Calculated properties

We ran PBEsol on HfTiNiRh5 (P4/mmm) and found that its crystallographic density Dx is 11.98 g/cm³ and its DOS at EF is 0.79 per eV per atom.
We ran r²SCAN on CaNi2Si (P6_3/mmc) and found that its crystallographic density Dx is 4.61 g/cm³, its signed distance to the hull of all other phases (positive above) is -29 meV atom⁻¹, its atomization energy per atom is 4.56 eV atom⁻¹ and its DOS at EF is 0.54 per eV per atom.